CuFeS2 [I-42d, #122], start: r²SCAN by DFT (r2SCAN) -> starting DFT (r2SCAN) gap for G0W0 0.51 eV
Al3CrO6 [R3], start: r²SCAN by DFT (r2SCAN) -> starting DFT (r2SCAN) gap for G0W0 3.64 eV
NiAs-type NiS, start: r²SCAN by DFT (r2SCAN) -> starting DFT (r2SCAN) gap for G0W0 0.72 eV
VO [Pmmn, #59], start: r²SCAN by DFT (r2SCAN) -> starting DFT (r2SCAN) gap for G0W0 1.58 eV